Computed values

| formula | symmetry | theory | excess of the least direct gap over the band gap by DD-r2SCANH [eV] |
|---|---|---|---|
| CuGaW2O8 (copper gallium tungsten oxide) | C2/c | DD-r²SCANH with spin-orbit coupling | 0.06 |